Simulation summary

DFT-PBE predicts that a neutral vacancy on the Ti sublattice in orthorhombic ordered Zr0.5Ti0.5Si in No. 31 (32-atom supercell, referenced to the pure elements) has a ΔEf of 3.2 eV.

DFT-PBEsol gives the (100) facet of tetragonal lithium iron arsenide (LiFeAs) in No. 129 (t_film = 3.7 Å) (remark: doubtful) a DOS within ~0.2 eV of EF of 1.269 states/eV per atom.

DFT-r2SCAN gives a neutral Bi-on-I antisite defect in rhombohedral AgBiAsI in No. 160 (28-atom supercell, referenced to the pure elements) a ΔEf of 1.9 eV.

DFT-PBEsol gives L12 Ag3Au(111) in No. 221 (t_film = 9.4 Å) a theoretical band-gap energy of 0.0 eV.

HSE06@PBE predicts that a (11-20) surface slab of AlBN2 (slab thickness ca. 9 Å, Miller indices {110} referred to the underlying cubic lattice) has an E_vac − E_VBM of 6.0 eV.

PET-OMat-S+D3(BJ) (machine-learned potential) predicts that a sheet of MoSSe in Pm (2 layers) has a cleavage energy of 0.6 J/m^2.

DFT-r2SCAN gives triclinic Mg2Zn2Si4P3N5 in No. 1 a conduction-band effective mass of 0.58 m_e.

DFT-PBE predicts that the (010) facet of orthorhombic aluminum hydride (AlH3) in No. 58 (t_film = 11.0 Å) has an E_vac − E_VBM of 6.3 eV.

DFT-PBEsol predicts that orthorhombic ordered Ge0.5Si0.5O2(100) in No. 31 (t_film = 4.2 Å) has an E_vac − E_VBM of 7.3 eV.

optB88-vdW gives α-Nb2C(100) in No. 62 (t_film = 10.9 Å) a work function of 3.5 eV.

DFT (LDA) gives a neutral vacancy on the Ag sublattice in hexagonal potassium molybdenum silver carbide (KMo2AgC2) in No. 187 (cell size N_atoms = 24) a DOS within ~0.4 eV of EF of 0.619 states/eV per atom.

optB88-vdW gives a neutral vacancy on the N sublattice (next to 3 Ge) in hexagonal ordered Ge1.5Si1.5N4 in No. 174 (cell size N_atoms = 28) a net μ_spin per cell of 0.999 μB and a highest spin moment of any atom of 0.127 μB.